DFT results

At the r2SCAN meta-GGA level, tetragonal BaIr2P2(001) surface [I4/mmm, tetragonal] (outermost layer half a layer of Ba, subsurface P) shows a work function Φ of 1.64 eV. According to r2SCAN meta-GGA, tetragonal Al10Au5Gd2Si2(101) surface [I4/mmm, tetragonal] (outermost layer Al, subsurface Au and Si) has a work function Φ of 4.38 eV. According to r2SCAN meta-GGA, L12 trinickel aluminide(100) surface (outermost layer 2 Ni, subsurface NiAl) has a work function Φ of 4.71 eV. At the r2SCAN meta-GGA level, the (10-17) surface of CaBiO3 [R3] (ending in CaO over O) shows a work function Φ of 5.27 eV. At the r2SCAN meta-GGA level, tetragonal Al2Co3Ga(001) surface [P4/mmm, tetragonal] (outermost layer half a layer of Ga, subsurface Co) shows a work function Φ of 4.52 eV. According to r2SCAN meta-GGA, monoclinic Ge4InNi2Tm4(201) surface [C2/m, monoclinic] (outermost layer Tm, subsurface Ge) has a work function Φ of 3.29 eV. According to r2SCAN meta-GGA, hexagonal AlHfNi(10-10) surface [P-62m, hexagonal] (outermost layer Hf, subsurface Ni) has a work function Φ of 3.94 eV. According to r2SCAN meta-GGA, rhombohedral CHfNZr(10-11) surface [R3m, rhombohedral] (outermost layer half a layer of N, subsurface Hf) has a work function Φ of 3.67 eV. According to r2SCAN meta-GGA, epsilon-Ag3Sn(100) surface [Pmmn, orthorhombic] (outermost layer Ag3Sn, subsurface Ag3Sn) has a work function Φ of 4.52 eV. At the r2SCAN meta-GGA level, orthorhombic HfMnS4Zn(011) surface [Imma, orthorhombic] (outermost layer half a layer of S, subsurface Zn) shows a work function Φ of 4.72 eV. At the r2SCAN+rVV10 level, the (01-12) surface of BaHf4S8 [R-3m] (ending in 2 S over BaHf2) shows a work function Φ of 3.45 eV. At the r2SCAN meta-GGA level, tetragonal Fe4Ga(101) surface [I4/m, tetragonal] (outermost layer Fe, subsurface Ga) shows a work function Φ of 3.98 eV. According to r2SCAN meta-GGA, orthorhombic Ag2Mg10Y(001) surface [Fmmm, orthorhombic] (outermost layer 2 Mg, subsurface 2 Mg and YAg2) has a work function Φ of 3.60 eV. According to r2SCAN meta-GGA, tetragonal ErPt2Si2(101) surface [I4/mmm, tetragonal] (outermost layer half a layer of Er, subsurface Pt) has a work function Φ of 3.57 eV. According to r2SCAN meta-GGA, tetragonal thorium tetraboride(110) surface [P4/mbm, tetragonal] (outermost layer Th2B2, subsurface B) has a work function Φ of 2.96 eV. According to r2SCAN meta-GGA, orthorhombic AuCaSn(101) surface [Imm2, orthorhombic] (outermost layer half a layer of Ca, subsurface 2 Au) has a work function Φ of 3.07 eV. At the r2SCAN meta-GGA level, trigonal O6SnV2(0001) surface [P-31m, trigonal] (outermost layer Sn, subsurface 3 O) shows a work function Φ of 4.39 eV. According to r2SCAN meta-GGA, tetragonal In5Ti2(310) surface [P4/mbm, tetragonal] (outermost layer In, subsurface Ti) has a work function Φ of 4.22 eV. At the r2SCAN meta-GGA level, the (001) surface of MnCo2Ga3 [P4/mmm] (ending in half a plane of Mn over Ga) shows a work function Φ of 3.75 eV. According to r2SCAN meta-GGA, cubic Ba3Bi4O12(100) surface [Im-3m, cubic] (outermost layer Ba3O4, subsurface 4 O) has a work function Φ of 3.62 eV. At the r2SCAN meta-GGA level, hexagonal Ge6Mn6Zr(10-11) surface [P6/mmm, hexagonal] (outermost layer 2 Ge, subsurface 3 Mn) shows a work function Φ of 4.57 eV. At the r2SCAN meta-GGA level, tetragonal Fe3O12RuSr4(110) surface [P4/mmm, tetragonal] (outermost layer Sr4O4, subsurface Fe3RuO8) shows a work function Φ of 2.83 eV. At the r2SCAN meta-GGA level, rhombohedral AgNiPt2(10-11) surface [R-3m, rhombohedral] (outermost layer Pt, subsurface Ni) shows a work function Φ of 5.11 eV. According to r2SCAN meta-GGA, monoclinic BaCuN(100) surface [C2/c, monoclinic] (outermost layer half a layer of Cu, subsurface Ba) has a work function Φ of 2.71 eV.